Computed values

RPBE on rescaled r²SCAN geometries predicts that the bromine interstitial (Br_i) in CoAl (Pm-3m, cubic) (in equilibrium with Br2 at 1 bar, compound phases excluded) (remark: not checked against measurements; run without spin, though r2SCAN would give the crystal moments; the small cell strains the interstitial, raising its energy) has a base-10 logarithm of the solid solubility of bromine at 100 °C in atoms per matrix atom of -132.9, a base-10 logarithm of the solid solubility of bromine at 400 °C in atoms per matrix atom of -75.7 and a base-10 logarithm of the solid solubility of bromine at 800 °C in atoms per matrix atom of -49.1.

PBEsol on rescaled r²SCAN geometries gives interstitial Br in ZrN (Fm-3m) (Br takes a site of N and pushes that atom out, under 1 bar of Br2, if no compound forms) (remark: not checked against measurements; the small cell strains the interstitial, raising its energy) a base-10 logarithm of the solid solubility of bromine at 100 °C in atoms per matrix atom of -125.2, a base-10 logarithm of the solid solubility of bromine at 400 °C in atoms per matrix atom of -71.5 and a base-10 logarithm of the solid solubility of bromine at 800 °C in atoms per matrix atom of -46.5.

PBEsol on rescaled r²SCAN geometries predicts that Br at a vacancy trap site in Pt (Fm-3m, cubic) (exposed to Br2 gas at 1 bar, equilibrium vacancy population, compound formation suppressed) (remark: not checked against measurements; run without spin, though r2SCAN would give the crystal moments) has a base-10 logarithm of the solid solubility of bromine at 100 °C in atoms per matrix atom of -38.0, a base-10 logarithm of the solid solubility of bromine at 400 °C in atoms per matrix atom of -22.5 and a base-10 logarithm of the solid solubility of bromine at 800 °C in atoms per matrix atom of -15.3.